DFT results

A kink in a close-packed, triangular-microfaceted step of type B bounding the (111) terrace of Al in Fm-3m, no. 225 (non-reconstructed (9 11 5) vicinal model, 7.1 Å between kinks, 8.2 Å terraces) was studied in GGA-PBEsol, where its reduction in kink energy due to relaxation equals 42 meV and its broken-bond count per kink (kinked minus straight step, neighbour cut-off 3.41 Å) equals 1.